formula  space group  expt.  functional  remark  result
Cs₂KMoOF₅  I4mm  -  DFT (r2SCAN)  the magnetic order is undecided  maximum local magnetic moment 0.90 Bohr magnetons; J_s 0.00 T; lowest energy among non-FM spin configurations, referenced to FM -1 meV per magnetic atom
Ba₃Ru₂O₉ (barium ruthenium oxide)  R3̄c  -  DFT (r2SCAN)  -  maximum local magnetic moment 0.94 Bohr magnetons; J_s 0.23 T; lowest energy among non-FM spin configurations, referenced to FM 9 meV per magnetic atom
FeNb₆O₄ (iron niobium oxide)  P4/mmm  -  DFT (PBEsol)  -  maximum local magnetic moment 2.29 Bohr magnetons; J_s 0.00 T; absolute DOS spin polarization at E_F 0.00 %; lowest energy among non-FM spin configurations, referenced to FM -91 meV per magnetic atom
Co₃MnSe₄ (cobalt manganese selenide)  P4̄2m  -  r2SCAN+rVV10  -  maximum local magnetic moment 3.39 Bohr magnetons; J_s 0.00 T; absolute DOS spin polarization at E_F 0.00 %
Sc₃O₅ (scandium oxide)  P6̄m2  -  DFT (r2SCAN)  the magnetic order is undecided  maximum local magnetic moment 0.44 Bohr magnetons; J_s 0.12 T; lowest energy among non-FM spin configurations, referenced to FM 0.0 meV per magnetic atom
CrS (chromium sulfide)  Cmcm  CrS (C2/c): ordered moment 3.4 μB (for Cr, 77 K)  DFT (r2SCAN)  the magnetic order is undecided  maximum local magnetic moment 3.24 Bohr magnetons; J_s 0.00 T
NdTiTe3  Pnma  -  r2SCAN+rVV10  4f moments left out; the magnetic order is undecided  maximum local magnetic moment 0.89 Bohr magnetons; absolute DOS spin polarization at E_F 100 %; lowest energy among non-FM spin configurations, referenced to FM 2 meV per magnetic atom
TiVSn intermetallic  P6₃/mcm  -  DFT (r2SCAN)  -  maximum local magnetic moment 1.83 Bohr magnetons; J_s 0.00 T; absolute DOS spin polarization at E_F 0.00 %; lowest energy among non-FM spin configurations, referenced to FM -168 meV per magnetic atom
FeScTaO₅ (iron scandium tantalum oxide)  Cc  -  r2SCAN+U  -  maximum local magnetic moment 3.38 Bohr magnetons; J_s 0.00 T; lowest energy among non-FM spin configurations, referenced to FM -26 meV per magnetic atom
FeInHf₂O₆ (iron indium hafnium oxide)  P2₁/c  -  r2SCAN+U  -  maximum local magnetic moment 3.26 Bohr magnetons; J_s 0.00 T; lowest energy among non-FM spin configurations, referenced to FM -38 meV per magnetic atom
LaMnNi₂ intermetallic  P6₃/mmc  -  DFT (r2SCAN)  -  maximum local magnetic moment 3.63 Bohr magnetons; J_s 0.00 T; absolute DOS spin polarization at E_F 0.00 %; lowest energy among non-FM spin configurations, referenced to FM -104 meV per magnetic atom
MoMn intermetallic  Fd3̄m  -  DFT (PBEsol)  -  maximum local magnetic moment 1.75 Bohr magnetons; J_s 0.00 T; absolute DOS spin polarization at E_F 0.00 %; lowest energy among non-FM spin configurations, referenced to FM -26 meV per magnetic atom
Ti2CrSn4  C2/m  -  DFT (r2SCAN)  -  maximum local magnetic moment 3.33 Bohr magnetons; J_s 0.01 T; absolute DOS spin polarization at E_F 0.00 %; lowest energy among non-FM spin configurations, referenced to FM -90 meV per magnetic atom
GaVO3  Pna21  -  r2SCAN+U  -  maximum local magnetic moment 1.48 Bohr magnetons; J_s 0.00 T; lowest energy among non-FM spin configurations, referenced to FM -23.9 meV per magnetic atom
La₂CuTiO₆ (lanthanum copper titanium oxide)  P2₁/c  -  hybrid DFT (HSE06)  -  maximum local magnetic moment 0.71 Bohr magnetons; J_s 0.00 T; lowest energy among non-FM spin configurations, referenced to FM -97 meV per magnetic atom
Co3Ni4H3  R-3m  -  DFT (r2SCAN)  -  maximum local magnetic moment 1.65 Bohr magnetons; J_s 0.62 T; absolute DOS spin polarization at E_F 61 %; lowest energy among non-FM spin configurations, referenced to FM -5 meV per magnetic atom